Simulation summary

Q: What does HSE06 give for tetragonal Zn2InSb2 (space group I4/mmm) (biaxially strained by -2.4% in the (110) plane)?
A: The N(E) within ~0.2 eV of EF is 0.303 states/eV per atom, the strain energy is 4.907 meV per atom and the average in-plane stress (tensile positive) is -1.112 GPa.

Task: estimate the B3PW91 result for Sc2CuAgO4 (space group P-6m2).
Answer: calculated energy gap 3.51 eV

Q: What does r²SCAN give for hexagonal Zr5Ge3 (space group P63/mcm)?
A: The N(E) within ~0.4 eV of EF is 0.492 states/eV per atom.

Q: What does r²SCAN give for tetragonal FeSc2Si2 (space group P4/mbm) (remark: doubtful)?
A: The heat of formation is -0.65 eV per atom.

Q: What does GGA-PBEsol give for inverse Heusler Fe2CoGe (-1% [001] uniaxial strain)?
A: The N(E) within ~0.2 eV of EF is 0.517 states/eV per atom, the ⟨vF⟩ is 3.571 10⁵ m/s, the spin polarization P close to the Fermi level is 19.58 %, the largest atomic spin magnetic moment is 2.670 μB, the strain energy is 0.465 meV per atom and the applied uniaxial stress (σ > 0 for tension) is -1.212 GPa.

Q: What does r²SCAN give for Ba2AgSbO6 (space group I4/m) (+2.4% uniaxial strain along [001])?
A: The calculated lowest direct bandgap is 1.178 eV.

Task: estimate the PET-OMat-S (machine-learned potential) result for Mg4SiGe3P2As6 (space group P1).
Answer: atomic volume 24.4 Å³ per atom

Q: What does BEEF-vdW give for RuIrCo (space group P3m1) (at 12 GPa) (remark: doubtful)?
A: The atomic volume is 12.8 Å³ per atom.

Q: What does mBEEF give for a two-dimensional crystal of Nb2S3Te (uniaxial strain of -1.6% parallel to the shortest primitive vector) (remark: doubtful)?
A: The workfunction is 6.10 eV.

Task: estimate the HSE06 result for tetragonal Sc4Mn4PbSi3 (space group I4mm) (ferromagnetic).
Answer: N(E) within ~0.4 eV of EF 0.320 states/eV per atom, spin polarization P close to the Fermi level -43.20 % and largest atomic spin magnetic moment 4.163 μB

Q: What does HISS give for Cu6InSn (space group P-6m2)?
A: The calculated energy gap is 0.00 eV.

Task: estimate the SevenNet-0 (machine-learned potential) result for La2Pd4GeSb3 (space group P-4m2).
Answer: heat of formation -0.90 eV per atom